Computed values

Y2RhSi2 (010) surface (#12), 4.2 Å thin film by r2SCAN+D3(BJ) -> vacuum work function 3.37 eV
Ti2Ag3 (110) surface (#129), 9.4 Å thin film by rMS-RPBEl -> vacuum work function 4.08 eV
LaZnSi (11-20) surface (#194), 4.2 Å thin film by r2SCAN+rVV10 -> vacuum work function 3.33 eV
Ti5Nb (010) surface (#38), 9.8 Å thin film by HSE -> vacuum work function 3.34 eV
Ag2Zn8Ga (001) surface (#12), 12.7 Å thin film by HISS -> vacuum work function 4.28 eV
LaGa2Ge2 (11-20) surface (#164), 8.8 Å thin film by r2SCAN+SOC -> vacuum work function 3.71 eV
Ca4Mg5Sc (110) surface (#123), 5.4 Å thin film by r²SCAN -> vacuum work function 3.08 eV
La2Ni2Ag (101) surface (#127), 10.1 Å thin film by r²SCAN -> vacuum work function 2.70 eV
Sc2Au3In (P-3m1), (10-10) surface, 4.1 Å film by HSE -> vacuum work function 3.67 eV
CaPtGa2, slab cut parallel to the (010) plane, about 10 Å thick, with europium in place of the outermost calcium by GGA-PBEsol -> vacuum work function 2.75 eV
Au3Ag (I4/mmm), (100) surface, 8.1 Å film by HISS -> vacuum work function 4.69 eV
Zr2FeSi2 (010) surface (#12), 5.8 Å thin film by r²SCAN -> vacuum work function 4.09 eV
CaYAgAl (F-43m), (110) surface, 7.7 Å film by r²SCAN -> vacuum work function 3.47 eV
Zr3Co2PdAl3 (P-62m), (10-10) surface, 18.0 Å film by DFT-LDA -> vacuum work function 4.00 eV
Y5ScAl4 (P4/mmm), (110) surface, 10.1 Å film by GGA-PBEsol -> vacuum work function 3.37 eV
MgTaIrZn (110) surface (#216), 13.3 Å thin film by GGA-PBEsol -> vacuum work function 4.39 eV
AgAl (100) surface (#123), 4.3 Å thin film by GGA-PBEsol -> vacuum work function 4.28 eV
Zr2CoNi (P21/m), (010) surface, 8.0 Å film by HSE -> vacuum work function 3.94 eV
Zr2Pt2GaBi (110) surface (#122), 6.7 Å thin film by DFT-LDA -> vacuum work function 4.28 eV
Zr2NbAg, slab cut parallel to the (110) plane, about 7 Å thick, with gold in place of the outermost silver by rMS-RPBEl -> vacuum work function 3.97 eV
Rb2NaMnF6, slab cut parallel to the (100) plane, about 12 Å thick, with bromine in place of the outermost fluorine by AM05 (remark: doubtful) -> vacuum work function 4.62 eV
Mg2Sc3Pd4, slab cut parallel to the (0001) plane, ~9 Å thick, indexed on the ordered crystal's axes by rev-vdW-DF2 -> vacuum work function 2.81 eV
SrMg2Rh (11-20) surface (#160), 6.9 Å thin film by r²SCAN -> vacuum work function 3.09 eV
Ba6Au2Al (100) surface (#69), 5.7 Å thin film by r²SCAN -> vacuum work function 2.35 eV